Calculated properties

Compound, Case, Method, Remark, Result
"InGaZnO4 (amorphous, quench rate = 3 K/ps)", "O atom (neighbours Ga at 1.81 Å (which has 4 O), Ga at 1.89 Å (4 O), In at 2.15 Å (6 O)), sample 5, generated by quenching, no defect introduced", DFT-r2SCAN, not checked against measurements; a learned potential made the glass, "ΔEB(O 1s, initial state) with respect to the pristine-film O average 0.26 eV"
amorphous In-Ga-Zn oxide (In:Ga:Zn = 4:2:3), "O atom (bonded to 1 In, 1 Ga and 1 Zn; 3.52 Å from the defect) at interstitial H (charge -1; as a hydroxyl; nearest metals Zn at 2.3 Å, Zn at 2.5 Å, Zn at 2.7 Å, In at 2.7 Å and In at 2.8 Å)", DFT-r2SCAN, "not checked against measurements; a learned potential made the glass; it may ionize in a larger cell; metals trap two of the electrons, and in HSE06 such forms are almost never as stable as charge +1; without the cell's charged background, about 0.2 eV higher per unit of positive charge; with the core hole its sign may differ", "ΔEB(O 1s, initial state) with respect to the pristine-film O average -0.04 eV; O 1s binding energy shift without final-state effects, relative to the same atom in the absence of the defect -0.04 eV"